Calculated properties

Crystal & System & Functional & Remark & Participation of the named motion in the band [%] \\
\hline
SiO$_2$(101) (α-cristobalite, 4.9 single silanols/nm²) & band of the bend of CH bonded to two C and Hf (mixed with the C-C stretch of CH bonded to two C and Hf; the 4th highest in wavenumber of 6 such; 4 modes per cell) at the reacting site after the step O-H* + HfCp2Me2 → O-Hf(C5H5)2Me* + CH4, lateral cell size 1.6 nm² & r²SCAN+rVV10 & the product may have lower forms & 54 \\